DFT results

Bi2Se2Te, substitutional S impurity at the Se site (S_{Se}) (6-fold site) in a sheet, 1 out of 14 / r2SCAN+rVV10 (remark: doubtful) / E_vac − E_VBM 5.7 eV